First-principles data

monoclinic AgSnSiGeTe4 (P2/m, No. 10)
functional: PBEsol
density of states N(E) averaged over approximately EF ± 0.4 eV: 0.386 states/eV per atom
mixing energy relative to AgSnGe2Te4 and AgSnSi2Te4 in the P2/m structure: -1.834 meV atom⁻¹

monoclinic Sc4Sb2PS (P2/m, No. 10), point defect Sc_Sb^{×} (site 1 of 2), periodic cell with 32 atoms
functional: r2SCAN
density of states N(E) averaged over approximately EF ± 0.4 eV: 0.528 states/eV per atom

NpAsS (P4/nmm), neutral S-on-As antisite, 24-atom cell
functional: HSE06
density of states N(E) averaged over approximately EF ± 0.4 eV: 0.202 states/eV per atom
spin polarization P close to the Fermi level: 25.24 %
highest spin moment of any atom: 3.510 μB

tetragonal Sc4BiSb2 (I-42d, No. 122), point defect H_i^{×}, periodic cell with 28 atoms
functional: r2SCAN+SOC
density of states N(E) averaged over approximately EF ± 0.4 eV: 0.879 states/eV per atom